First-principles data

1. InGa3Se4, sheet: r²SCAN unit cell dimension a 3.829 Å, unit-cell edge length b 6.651 Å, distance between the outermost atomic planes 5.035 Å
2. Ca$_{4}$LaY$_{3}$Te$_{8}$ (space group R-3m), Br$_\text{Te}$ (next to 3 Ca, 1 La and 2 Y), substitution level 1/16: r²SCAN unit cell dimension a 8.828 Å, cell length c 22.05 Å, avg. dopant–NN distance (6 neighbors) 3.254 Å, ΔV$_{atom}$/V$_{atom}$ -0.535 %
3. Ca$_{2}$Mg$_{2}$Cu (space group R-3m), (11-20) slab, 7.8 Å thin film: GGA-PBEsol D(E) averaged from about 0.2 eV below to about 0.2 eV above E$_{F}$ 0.836 states/eV per atom
4. NbW2MoTe8 (space group P3m1), neutral Nb-on-Te antisite (site 4 of 8), 36-atom cell: LDA D(E) averaged from about 0.4 eV below to about 0.4 eV above E$_{F}$ 0.343 states/eV per atom
5. NbPtSi (space group Pnma), Ag$_\text{Pt}$, substitution level 1/8: PET-OMat-S (machine-learned potential) ΔE$_{sub}$ 2.15 eV
6. Sr3SSe2 (space group P-3m1): HSE calculated max. energy gap near E$_{F}$ 3.137 eV, calculated ε(lowest unoccupied) − ε(highest occupied) 3.137 eV
7. Ta$_{2}$NbW$_{2}$Mo (space group I4mm): MACE-MPA-0 (machine-learned potential) formation energy per atom -0.11 eV atom⁻¹
8. Pd$_{2}$AgCuIn (space group R3m): r²SCAN D(E) averaged from about 0.4 eV below to about 0.4 eV above E$_{F}$ 0.455 states/eV per atom
9. Ru$_{3}$PtPd$_{2}$Si$_{3}$ (space group Pm), Zn$_\text{Pt}$, substitution level 1/4: MACE-MPA-0 (machine-learned potential) (remark: doubtful: it relaxed to a cell whose proportions differ from the given one's by over 8%) ΔE$_{sub}$ 0.74 eV
10. MgSn2 (space group R32), Zn substituting for Mg, 1 in 8: HSE (remark: doubtful: it includes the strain energy of another functional's geometry) ΔE$_{sub}$ 0.50 eV
11. VHfTaC$_{3}$ (space group I4mm), (100) slab, 7.8 Å thin film: r²SCAN+rVV10 surface energy per unit area 3.54 J m-2
12. SnTiS$_{2}$Te$_{2}$ (space group Imm2): PET-MAD-S 1.6 (machine-learned potential) modulus of rigidity (Hill average) 13.85 GPa, Hill Young's modulus E$_{H}$ 36.36 GPa, ω$_{max}$(Γ) of the simulation cell 338.3 cm^-1, Poisson's ratio (Hill) 0.312, longitudinal sound velocity v$_{l}$ (polycrystalline) 3.172 km/s, polycrystalline shear wave velocity 1.657 km/s